First-principles data

Formula & Symmetry & Functional & Result \\
\hline
GeTa2O6 & Cc & r²SCAN & electron effective mass along a direction 4° from the reciprocal axis c* 1.5 m_e; electron effective mass along [010] 2.5 m_e; electron effective mass at 4° from the a axis 7.2 m_e \\
Rb$_2$Y$_2$SnO$_6$ & C2/m, No. 12 & r²SCAN & electron effective mass along [010] 0.44 m_e; electron effective mass perpendicular to the bc plane 0.45 m_e; m$_e$* along c 0.59 m_e \\
Pt$_5$Zn$_2$Al & Pbam, No. 55 & r²SCAN & plasma energy ħω_p 3.81 eV; RMS Fermi velocity 4.49 ×10⁵ m/s; ρλ 17.5 ×10⁻¹⁶ Ω m²; smallest intraband plasma frequency 3.32 eV; ħω_p (max) 4.25 eV; product of resistivity and electron mean free path along the most favourable axis 15.2 ×10⁻¹⁶ Ω m² \\
Na$_2$Cr$_2$HfS$_6$ & C2/m, No. 12 & r²SCAN & volume per atom 20.0 Å3/atom \\
LaPtGa$_6$ & P4/mmm, No. 123 & r²SCAN & Fermi-level DOS projected onto La 5d orbitals (per eV per La atom) 0.36; Fermi-level DOS projected onto La 4f orbitals (per eV per La atom) 0.16; Fermi-level DOS projected onto Pt 5d orbitals (per eV per Pt atom) 0.10; Fermi-level DOS projected onto Ga 4s orbitals (per eV per Ga atom) 0.059; Fermi-level DOS projected onto Ga 4p orbitals (per eV per Ga atom) 0.22 \\
SrPdAg & Cmcm & r²SCAN & Im ε$_{inter}$ at ħω = 0.5 eV 48; Im ε$_{inter}$ at ħω = 0.75 eV 23; Im ε$_{inter}$ at ħω = 1 eV 16; Im ε$_{inter}$ at ħω = 1.25 eV 13; Im ε$_{inter}$ at ħω = 1.5 eV 11; Im ε$_{inter}$ at ħω = 2 eV 7.8 \\
LiTl$_2$PaSe$_4$ & P2/m, No. 10 & r²SCAN+rVV10 & mean atoms-in-molecules (AIM) charge on Li 0.90 e; mean atoms-in-molecules (AIM) charge on Tl 0.55 e; mean atoms-in-molecules (AIM) charge on Pa 2.13 e; mean atoms-in-molecules (AIM) charge on Se -1.04 e \\
Y2ScRh5Si2 & P4/mbm & r²SCAN & position of the reflectivity dip 420 nm; reflectivity at the dip 36 % \\
KSCN & Pbcm, No. 57 & r²SCAN & magnitude of C$_Q$(S) 36.5 MHz; highest nuclear quadrupole resonance frequency of sulfur 18.3 MHz \\
NiIBr & P6$_3$mc, No. 186 & r²SCAN+U+rVV10 & m$_h$ (∥ ab) 0.87 m_e \\
Rb(O$_2$)$_4$F$_6$ & P$\bar{1}$, No. 2 & r²SCAN+rVV10 shifted to the HSE06 gap & RI (long-wavelength limit) 1.69; high-frequency dielectric constant ε$_∞$ 2.86; index of refraction n for 589 nm light 1.75; Δn(λ → ∞) 0.297; birefringence at a wavelength of 589 nm 0.348; reciprocal dispersive power 14 \\
Y$_2$GaSnGe & Pmmn, No. 59 & r²SCAN & V$_{zz}$(Y) -1.98 ×10²¹ V/m²; EFG asymmetry parameter η at the Y site 0.96; V$_{zz}$(Ga) -7.03 ×10²¹ V/m²; EFG asymmetry parameter η at the Ga site 0.43; magnitude of C$_Q$(Ga) 29.1 MHz; highest nuclear quadrupole resonance frequency of gallium 15.0 MHz \\
C$_{11}$H$_{17}$FN$_8$O$_3$ & P$\bar{1}$, No. 2 & r²SCAN + spin-orbit coupling & spin splitting ΔE$_{VB}$ 0.00 meV; valence-band linear Rashba/Dresselhaus spin-splitting coefficient 0.00 eV Å; conduction band spin-splitting energy 0.00 meV; spin-splitting parameter α of the conduction band 0.00 eV Å \\
K$_2$PuBr$_2$Cl$_4$ & C2/m, No. 12 & r²SCAN+U & calculated direct gap E$_g$^dir 1.53 eV; calculated SOC-corrected band gap 1.40 eV \\
La$_8$NiAu$_2$ & C2/m, No. 12 & r²SCAN & volume per atom 30.0 Å3/atom \\
Rb$_2$Mo$_9$S$_{11}$ & R$\bar{3}$c, No. 167 & r²SCAN & bare intraband plasma frequency ħω_p 1.30 eV; minimum unscreened plasma energy over polarizations 1.23 eV; lowest plasmon excitation energy 16.11 eV; total solar absorptance of an opaque surface 66 %; T$_{lum}$ (film thickness 10 nm) 40 %; hyperbolic bandwidth 0.00 eV \\